DFT results

According to rev-vdW-DF2, the reaction Rh(CH2CHCHCH2)(Cp)* → Rh(Cp)* + CH2CHCHCH2* on Rh(211) (remark: DFT didn't follow the whole path) has a Rh-C distance in the transition state (breaking bond) of 2.26 Å, a magnitude of the transition state's imaginary frequency (rigid slab) of 91 cm-1, a net Bader charge on the adsorbate in the transition state of -0.25 e and a zero-point correction to the forward barrier of -0.05 eV.